Within HSE06, Ba1 H2 In2 Sn2 Sr1 (space group Pc, No. 7) (2 + 2 superlattice) is found to have an average distance between Sr and its 3 nearest neighbours of 2.711 Å and an average distance between Ba and its 3 nearest neighbours of 2.791 Å.